DFT results

Electron carriers in C3H12NNaO8P2 (space group P-1) was studied in r2SCAN with spin–orbit coupling, where its Seebeck coefficient at 300 K and a carrier concentration of 1e+18 cm⁻³ equals -545 μV/K, its Seebeck coefficient at 300 K and a carrier concentration of 1e+19 cm⁻³ equals -348 μV/K, its Seebeck coefficient at 300 K and a carrier concentration of 1e+20 cm⁻³ equals -161 μV/K and its Seebeck coefficient at 300 K and a carrier concentration of 1e+21 cm⁻³ equals -26 μV/K. spinel ZnGa2O4 (space group Fd-3m) was studied in DFT-r2SCAN, where its average second-order on-site IFC of Zn atoms equals 174 N/m, its average second-order on-site IFC of Ga atoms equals 292 N/m and its average second-order on-site IFC of O atoms equals 235 N/m. GaAl3O6 (space group R-3) was studied in DFT-r2SCAN, where its relative change in cell parameter a (%) for a relative volume change of 1% equals 0.32 and its % change in c per 1% change in cell volume equals 0.36. Within DFT-r2SCAN, Cu2MoSe4 (space group I-42m) is found to have a powder SHG coefficient of 61.1 pm/V, a largest nonlinear optical coefficient d with fundamental and second harmonic polarised in the same direction of 83.5 pm/V and a Miller's delta of 0.162 pm/V. Within HSE06 with spin–orbit coupling, electrons in CaTiTeO6 (space group P-31c) is found to have a Seebeck coefficient at 900 K and a carrier concentration of 1e+18 cm⁻³ of -694 μV/K, a Seebeck coefficient at 900 K and a carrier concentration of 1e+19 cm⁻³ of -496 μV/K, a Seebeck coefficient at 900 K and a carrier concentration of 1e+20 cm⁻³ of -298 μV/K and a Seebeck coefficient at 900 K and a carrier concentration of 1e+21 cm⁻³ of -107 μV/K. Bi2ZnCaSr (space group Cmc21) (at 300 K) was studied in r2SCAN+rVV10, where its phonon frequency below which 50% of the heat is carried for a grain size of 100 nm equals 45 cm-1 and its phonon frequency below which 90% of the heat is carried for a grain size of 100 nm equals 146 cm-1. Within r2SCAN with spin–orbit coupling, Cd2HgMgSe4 (space group I-42m) (remark: The undoped crystal's own electrons and holes change the coefficient by 10 μV/K or more up to 10¹⁸ per cm³ at 900 K, and the second set's often at heavier doping and lower temperature too. Those values hang on the gap, and on giving electrons and holes the same relaxation time. r2SCAN usually makes a gap too narrow. HSE06 gives these bands a gap of 1.50 eV) is found to have an intrinsic thermopower at 600 K with a scattering rate proportional to the density of states of -874 μV/K and an intrinsic thermopower at 900 K with a scattering rate proportional to the density of states of -575 μV/K. SnSeS (space group P63mc) was studied in r2SCAN+rVV10, where its average vibrational frequency of the tin atoms equals 136 cm-1, its average vibrational frequency of the selenium atoms equals 147 cm-1 and its average vibrational frequency of the sulfur atoms equals 232 cm-1.